First-principles data

NbPI (P-6m2) by vdW-DF-C09 (remark: doubtful: it includes the strain energy of another functional's geometry) → formation enthalpy -0.44 eV per atom
RuWN2 (P3m1) by DFT (PBE) (remark: doubtful: it includes the strain energy of another functional's geometry) → formation enthalpy 0.20 eV per atom
NbGeO4 (P2/c) by MACE-MPA-0 (machine-learned potential) → formation enthalpy -2.15 eV per atom
Co5RuTaNb (Pmm2) by DFT (PBEsol) → formation enthalpy -0.22 eV per atom